Crystal & System & Functional & Remark & Result \\
\hline
a Si dangling bond (backed by three N) with added O near the interface of Si3N4 on the polar faces of Al0.25Ga0.75N & 1.0 Å into the amorphous Si3N4 from interface 2, the N face, (000-1), of Al0.25Ga0.75N against Si3N4 & HISS & one site in one model; the site was built around H, so may be tight; a lower structure may be missing; the passivant also bonds to other atoms; not checked against measurements & binding energy (positive if bound) relative to a free O atom (charge 0 before and after) 5.55 eV; binding energy (positive if bound) relative to a free O atom (charge -1 before and after) 8.03 eV; binding energy (positive if bound) relative to a free O atom (Fermi level at the CBM of Al0.25Ga0.75N) 8.03 eV \\
N vacancy with added O near the Si3N4/Si(001) interface & 0.3 Å into the a-Si3N4 from interface 1 & HSE06 & one site in one model; the defect moves or rebonds away from this site; includes a wider rearrangement of the stack; its depth differs with its charge; not checked against measurements & binding energy (positive if bound) relative to a free O atom (Fermi level at mid-gap of Si) 9.92 eV; binding energy (positive if bound) relative to a free O atom (Fermi level at the CBM of Si) 8.80 eV \\
V_N+O near the SiO2-on-Si3N4 interface & 1.8 Å into the a-Si3N4 from interface 1 & HSE06 & one site in one model; the defect moves or rebonds away from this site; not checked against measurements & binding energy (positive if bound) relative to a free O atom (charge +1 before and after) 7.66 eV; binding energy (positive if bound) relative to a free O atom (charge 0 before and after) 7.55 eV; binding energy (positive if bound) relative to a free O atom (Fermi level at the VBM of amorphous Si3N4) 7.66 eV; binding energy (positive if bound) relative to a free O atom (Fermi level at mid-gap of amorphous Si3N4) 7.66 eV \\
N vacancy with added O near the Si2N2O/Si(001) interface & distance from interface 1 into the Si: 0.2 Å & r²SCAN & one site in one model; includes a wider rearrangement of the stack; not checked against measurements & binding energy (positive if bound) relative to a free O atom (charge -1 before and after) 7.72 eV \\